DFT results

hexagonal CrNiSb2 [P63/mmc, no. 194], on the lattice of NiWSb2 by r²SCAN => bulk modulus 90 GPa
L12 Cu3Ag by PBEsol => bulk modulus 149 GPa
orthorhombic dicopper tin trisulfide [Immm, no. 71] by PBEsol => bulk modulus 98 GPa
trigonal AlInSbAs [P3m1, no. 156] by r²SCAN => bulk modulus 56 GPa
tetragonal PtNiRu2Si2 [P4/mmm, no. 123] by optB86b-vdW => bulk modulus 230 GPa
tetragonal Mo3Nb2Ta [I4/mmm, no. 139], I4/mmm order with 67% unlike pairs by PBEsol => bulk modulus 237 GPa
orthorhombic CuSrO2 [Cmmm, no. 65] by MACE-MPA-0 (machine-learned potential) => bulk modulus 84 GPa
trigonal Ni3Fe2Ge [P-3m1, no. 164] by SevenNet-l3i5 (machine-learned potential) => bulk modulus 160 GPa
tetragonal Al2Ni5Fe [I4/mmm, no. 139] by EAM (force field) => bulk modulus 95 GPa
Sr3PbH2 [Cmcm], on the lattice of Ca3PbH2 by PBEsol => bulk modulus 58 GPa
hexagonal InSr2 [P-62m, no. 189] by PET-OMAD-S (machine-learned potential) => bulk modulus 21 GPa
orthorhombic NbHf3N4 [Fmmm, no. 69] by PET-OMat-S (machine-learned potential) => bulk modulus 260 GPa
hexagonal PbIn2C [P63/mmc, no. 194] by HSE06 => bulk modulus 66 GPa
tetragonal Al5As4Bi [I-4, no. 82] by PET-OMAD-S (machine-learned potential) => bulk modulus 61 GPa
monoclinic Ga2In3SbAs4 [Cm, no. 8] by PET-OMAD-S (machine-learned potential) => bulk modulus 53 GPa
tetragonal LaSiBi2 [P4/mmm, no. 123] by r²SCAN => bulk modulus 59 GPa
tetragonal MnNb3 [P4/nmm, no. 129] by PET-OMat-S (machine-learned potential) (remark: not the ground state) => bulk modulus 168 GPa
rhombohedral BiOsSr2O6 [R-3, no. 148], on the lattice of Ba2OsBiO6 by MACE-MPA-0 (machine-learned potential) => bulk modulus 91 GPa
orthorhombic HgLi2GeS2Se2 [Fmm2, no. 42] by r²SCAN => bulk modulus 39 GPa
trigonal GaB2NSb2 [P3m1, no. 156] by r²SCAN => bulk modulus 104 GPa
rhombohedral EuRbSe2 [R-3m, no. 166] by SevenNet-0 (machine-learned potential) => bulk modulus 28 GPa
tetragonal CdKCl2Br [P4/mmm, no. 123] by BLYP => bulk modulus 25 GPa
hexagonal Pd3Zn [P63/mmc, no. 194] by PET-OMat-S (machine-learned potential) => bulk modulus 156 GPa
Hg2Mg3S4Se [R3m] by SevenNet-0 (machine-learned potential) => bulk modulus 48 GPa
cubic rubidium chloride [Fm-3m, no. 225], on the lattice of KCl by PBEsol => bulk modulus 32 GPa [experimental value: unstrained RbCl (rock salt, Fm-3m): bulk modulus = 16.3 GPa (298 K, adiabatic, from single-crystal elastic constants, ultrasonic pulse)]
tetragonal Al4NiCuRu2 [P4mm, no. 99] by PBEsol => bulk modulus 179 GPa
SrGeS3 [Pm-3m] by PBEsol => bulk modulus 69 GPa
tetragonal TlCuTe2 [I-42d, no. 122] by PET-MAD-S 1.6 (machine-learned potential) => bulk modulus 45 GPa
hexagonal RuMoSi [P-6m2, no. 187] by PBEsol => bulk modulus 270 GPa
rhombohedral In2CaGeO6 [R-3, no. 148] by PBEsol => bulk modulus 102 GPa
tetragonal Bi3CoRh4La2 [P-4m2, no. 115] by r²SCAN => bulk modulus 111 GPa
MoC [P63/mmc] by r²SCAN => bulk modulus 286 GPa